First-principles data

- La₂OsPd (space group Amm2, no. 38): PBEsol (remark: doubtful: it relaxed to a cell whose proportions differ from the given one's by over 8%) lowest optical phonon at the zone centre (negative if imaginary) 56.43 cm⁻¹, electron-phonon coupling constant λ 0.347, electrons' mean free path at 300 K 4.947 nm
- Ca₄MgSe₅ (space group R3̄m, no. 166): HSE06 (remark: doubtful: it includes the strain energy of another functional's geometry) energy of formation -2.03 eV per atom
- Ag₂CdHfSe₂Te₂ (space group Fmm2, no. 42): PBEsol (remark: without LO-TO splitting) top optical phonon 226 cm⁻¹
- Nb₂PtAu (space group Cmmm, no. 65): PBEsol lowest optical phonon at the zone centre (negative if imaginary) 89.63 cm⁻¹, electron-phonon coupling constant λ 0.400, electrons' mean free path at 300 K 8.191 nm